Computed values

DFT-PBEsol predicts that magnesium metagermanate (MgGeO3) (C2/m) (+2% equibiaxial strain in (001), other strain components zero) has an average nearest-neighbor distance of 1.816 Å, a distance from magnesium to the closest atom in its first coordination shell of 2.028 Å and a d_max from Mg to its first coordination shell of 2.203 Å. DFT-PBEsol predicts that CrCdSe2 (R3m) (+2% strain along [11-20], no Poisson relaxation) has an average nearest-neighbor distance of 2.531 Å, a distance from cadmium to the closest atom in its first coordination shell of 2.627 Å and a d_max from Cd to its first coordination shell of 2.661 Å. DFT-PBEsol gives indium gallium zinc oxide (InGaZnO4) (R3m) (+2% equibiaxial strain in (0001), other strain components zero) an average nearest-neighbor distance of 2.009 Å, a distance from zinc to the closest atom in its first coordination shell of 1.999 Å and a d_max from Zn to its first coordination shell of 2.028 Å. DFT-r2SCAN predicts that a nanosheet of MoWO6 (both in-plane lattice constants changed by -1%) has an average nearest-neighbor distance of 1.774 Å, a separation of the outermost nuclei along the surface normal of 6.416 Å, a distance from molybdenum to the closest atom in its first coordination shell of 1.669 Å and a d_max from Mo to its first coordination shell of 2.056 Å. DFT-PBE predicts that SnSiO4 (Cmmm) (under +1.8% shear between [100] and [001]) has an average nearest-neighbor distance of 1.852 Å, a distance from silicon to the closest atom in its first coordination shell of 1.775 Å and a d_max from Si to its first coordination shell of 1.881 Å. DFT-PBEsol gives aluminium hydride (AlH3) (R-3c) (-2.25% equibiaxial strain in (10-10), other strain components zero) an average nearest-neighbor distance of 1.711 Å, a distance from aluminum to the closest atom in its first coordination shell of 1.708 Å and a d_max from Al to its first coordination shell of 1.721 Å. DFT (LDA) predicts that BiNbLi2O6 (R3) (+2% strain along [0001], no Poisson relaxation) has an average nearest-neighbor distance of 2.003 Å, a distance from lithium to the closest atom in its first coordination shell of 2.091 Å and a d_max from Li to its first coordination shell of 2.303 Å. DFT-PBE predicts that CoZrGe2Si2 (R3m) (with the lattice vectors of TiCoGe2Si2) has an average nearest-neighbor distance of 2.358 Å and an average nearest-neighbor distance at the 8-coordinate Zr site of 2.772 Å. DFT (LDA) gives Ti5CN4 (R-3m) (with the lattice vectors of Hf5CN4) an average nearest-neighbor distance of 2.231 Å and an average nearest-neighbor distance at the 6-coordinate Ti site of 2.245 Å. rev-vdW-DF2 predicts that Zr4Se3Te5 (Pm) (with the lattice vectors of Mo4Se3Te5) has an average nearest-neighbor distance of 2.730 Å and an average nearest-neighbor distance at the 6-coordinate Zr site of 2.797 Å. DFT-PBE predicts that Cr2CsO6 (Fd-3m) (with the lattice vectors of CsMo2O6) has an average nearest-neighbor distance of 2.075 Å and an average nearest-neighbor distance at the 6-coordinate Cr site of 1.916 Å. DFT-PBE predicts that CaCu2O2 (I41/amd) (+1.5% shear strain between [110] and [001]) has an average nearest-neighbor distance of 1.941 Å, a distance from calcium to the closest atom in its first coordination shell of 2.273 Å and a d_max from Ca to its first coordination shell of 2.273 Å.